DFT results

When C32H40N2S2 [P-1] is calculated with r2SCAN+rVV10 shifted to the HSE06 gap, the refractive index at 589 nm (at 41° from b) is 1.60, the refractive index at 589 nm (at 36° from a) is 1.92 and the refractive index at 589 nm (at 39° from c) is 2.83.
We ran r2SCAN shifted to the HSE06 gap on the thallium chromium neptunium sulfide Tl3CrNp2S6 [C2/m] and found that its refractive index at 589 nm (along b) is 2.48, its refractive index at 589 nm (at 34° from a) is 2.74 and its refractive index at 589 nm (at 17° from c) is 2.96.
We ran r2SCAN shifted to the HSE06 gap on the lithium ruthenium oxide Li6Ru2O7 [P-1] and found that its refractive index at 589 nm (at 3° from b) is 0.41, its refractive index at 589 nm (nearly perpendicular to the bc plane) is 0.74 and its refractive index at 589 nm (at 5° from c) is 2.14.
We ran r2SCAN+U shifted to the HSE06 gap on Fe3V2W(PO4)6 [R3] and found that its refractive index at 589 nm (across c) is 1.76 and its refractive index at 589 nm (along c) is 1.14.
We ran r2SCAN shifted to the HSE06 gap on CuZnAuO4 [Imma] and found that its refractive index at 589 nm (along a) is 3.25, its refractive index at 589 nm (along b) is 3.35 and its refractive index at 589 nm (along c) is 2.72.
When PtHBr [Ama2] is calculated with r2SCAN+rVV10 shifted to the HSE06 gap, the refractive index at 589 nm (along a) is 3.56, the refractive index at 589 nm (along b) is 3.04 and the refractive index at 589 nm (along c) is 2.38.
We ran r2SCAN+rVV10 shifted to the HSE06 gap on the cesium palladium selenide Cs2Pd3Se4 [Fmmm] and found that its refractive index at 589 nm (along a) is 3.04, its refractive index at 589 nm (along b) is 3.11 and its refractive index at 589 nm (along c) is 3.74.
When the europium indium iodide EuInI3 [Cmcm] is calculated with r2SCAN+rVV10 shifted to the HSE06 gap, the refractive index at 589 nm (along a) is 2.20, the refractive index at 589 nm (along b) is 2.15 and the refractive index at 589 nm (along c) is 2.12.
We ran r2SCAN shifted to the HSE06 gap with spin–orbit coupling on the cesium lithium lead chloride CsLiPb2Cl6 [P1] and found that its refractive index at 589 nm (at 26° from b) is 1.97, its refractive index at 589 nm (at 34° from a) is 2.03 and its refractive index at 589 nm (at 38° from c) is 2.12.
We ran r2SCAN+rVV10 shifted to the HSE06 gap on C11H9F2N3O2 [P21] and found that its refractive index at 589 nm (at 39° from a) is 1.73, its refractive index at 589 nm (along b) is 1.74 and its refractive index at 589 nm (at 37° from c) is 1.75.
We ran r2SCAN shifted to the HSE06 gap on In2SiF6 [P-3m1] and found that its refractive index at 589 nm (across c) is 1.84 and its refractive index at 589 nm (along c) is 1.82.
When RbH2ICl8 [P-1] is calculated with r2SCAN shifted to the HSE06 gap with spin–orbit coupling, the refractive index at 589 nm (at 29° from a) is 2.18, the refractive index at 589 nm (at 26° from c) is 2.19 and the refractive index at 589 nm (at 51° from b) is 2.24.